First-principles data

optB88-vdW//r2SCAN+rVV10 predicts that the reaction MoCl5 → MoCl4* + Cl* at a full inhibitor layer of phenol (bound by phenol + OH* → C6H5O* + H2O; 3.6 per nm²), less one molecule per cell, on a-Al₂O₃ with an OH site density of 7.2 sites/nm² (1.11 nm² supercell) (remark: not checked against measurements; from a constrained structure, not a true saddle; one patch of a glass that a learned potential made; the slab has a lower form) has an apparent activation energy relative to the separated reactants of -0.22 eV, an activation barrier relative to the adsorbed state of 1.20 eV and a transition-state energy difference between the inhibited and uninhibited surfaces (inhibited − uninhibited, each at its best site) of 1.36 eV. r2SCAN+rVV10 gives the reaction [C4H10O3Si]H* + Ru(EtCp)2 → [C4H10O3Si]Ru(EtCp)* + EtCpH (Ru(EtCp)2 = bis(ethylcyclopentadienyl)ruthenium) at a full inhibitor layer of butyltrihydroxysilane (bound by Si(nBu)(OH)3 + NH2* → SiC4H11O3* + NH3; 3.4 per nm²) on amorphous Si3N4 with 4.3 NH2 and 4.3 NH per nm² (1.16 nm² cell) (remark: not checked against measurements; its edge-sharing tetrahedra may be unusually reactive; one patch of a glass that a learned potential made; the slab has a lower form) an apparent activation energy relative to the separated reactants of 2.16 eV, an activation barrier relative to the adsorbed state of 3.12 eV, a ΔE_rxn (separated reactants → adsorbed products) of 1.48 eV and an E(separated products) − E(separated reactants) of 2.31 eV.